DFT results

DFT-r2SCAN gives Cu6ZnGe [P-6m2] an E_f of 0.0 eV atom⁻¹.
DFT-r2SCAN predicts that Ga5P2As2Sb [Imm2] has an E_f of -0.4 eV atom⁻¹.
DFT-r2SCAN gives In2AgLiSe2S2 [C2, no. 5] an E_f of -0.8 eV atom⁻¹.
optPBE-vdW gives LaMgZn2 [Amm2] an E_f of -0.2 eV atom⁻¹.
DFT-PBEsol predicts that Hg2CdTeSSe [P21, no. 4] has an E_f of -0.3 eV atom⁻¹.
DFT (LDA) predicts that Sn2AgCu3Y4 [Cm, no. 8] (remark: doubtful: it includes the strain energy of another functional's geometry) has an E_f of -0.5 eV atom⁻¹.
DFT-PBEsol gives MgHgZn2S4 [R3m] an E_f of -0.8 eV atom⁻¹.
DFT (LDA) predicts that Ga2In3N5 [Imm2, no. 44] (remark: doubtful: it includes the strain energy of another functional's geometry) has an E_f of -0.4 eV atom⁻¹.
r2SCAN+D3(BJ) predicts that Ga2SiSe [I-42d, no. 122] has an E_f of -0.3 eV atom⁻¹.
vdW-DF-C09 gives ZnNiMg2 [Fm-3m, no. 225] an E_f of -0.1 eV atom⁻¹.
PET-OMat-S (machine-learned potential) predicts that Ru2YGeP [I4mm, no. 107] has an E_f of -0.9 eV atom⁻¹.
OFR2 predicts that CuMg2Pt3 [P-3m1, no. 164] has an E_f of -0.4 eV atom⁻¹.
DFT-r2SCAN gives RbK4CuO2Te [P4/mmm] an E_f of -1.2 eV atom⁻¹.
DFT (LDA) predicts that AlGa4AgSe8 [P-42m, no. 111] has an E_f of -0.6 eV atom⁻¹.
DFT-PBEsol predicts that Ga2Al2S5Se [C2, no. 5] has an E_f of -0.8 eV atom⁻¹.
DFT-r2SCAN predicts that TlPF6 (thallous hexafluorophosphate) [R-3m, no. 166] has an E_f of -2.7 eV atom⁻¹.
rVV10 gives W4Se5Te3 [P3m1] an E_f of -0.2 eV atom⁻¹.
DFT-r2SCAN predicts that VTiTaN3 [P3, no. 143] has an E_f of -1.3 eV atom⁻¹.
mBEEF predicts that CdNaAs [P-6m2, no. 187] has an E_f of -0.3 eV atom⁻¹.
SOGGA11 gives InV6Sb [Pm-3, no. 200] an E_f of -0.1 eV atom⁻¹.
revTPSS predicts that VWGe [P-62m] (remark: doubtful: it includes the strain energy of another functional's geometry) has an E_f of -0.1 eV atom⁻¹.
rMS-RPBEl gives KBaSeBr [P4/mmm] an E_f of -1.9 eV atom⁻¹.
DFT-r2SCAN predicts that Sn3Sc3Sr2BaH3 [R32, no. 155] has an E_f of -0.6 eV atom⁻¹.
DFT-r2SCAN predicts that CdSr2PSb [Cmc21, no. 36] has an E_f of -1.1 eV atom⁻¹.